Simulation summary

| Compound | Symmetry | System | Theory | Remark | Result |
|---|---|---|---|---|---|
| Cr1 F6 In1 Pb1 | P3 | - | DFT-LDA | - | largest spin moment on one atom 2.697 μB |
| hexagonal Ni<sub>3</sub>Sn | - | -0.8% (0001) biaxial strain | GGA-PBEsol | without LO-TO splitting | highest zone-center phonon 275 cm⁻¹ |
| HgBiOS | C2 | - | GGA-PBEsol | - | transverse speed of sound in a polycrystal 1.478 km/s; elastic Debye temperature 178.2 K |
| Au3TaSSe3 | R3m | - | MACE-MPA-0+D3(BJ) (machine-learned potential) | without LO-TO splitting | highest zone-center phonon 321 cm⁻¹ |
| Ga4Sb3P | P-43m | - | MS-PBEl | doubtful: the gap is so narrow that the bands may be crossed or inverted | calculated band gap 0.06 eV |
| Cd5 Hg1 S4 Se2 | P-3m1 | - | r²SCAN | - | density 6.811 g/cm³; mean distance to the nearest neighbour 2.758 Å; lattice constant a 3.920 Å; lattice constant c 19.21 Å; mean distance from the Hg site to its 6 nearest neighbours 2.777 Å |
| Al1 Co1 Cu1 | P4/nmm | - | SevenNet-0 (machine-learned potential) | - | volume 12.2 Å³ per atom |
| HfPtSi | P-62m | - | WC | doubtful: it includes the strain energy of another functional's geometry | formation energy -1.09 eV per atom |